Calculated properties

HSE06 hybrid DFT predicts that Ca2CuRh3O8 (Cm) has a calculated minimum direct band gap of 0.83 eV.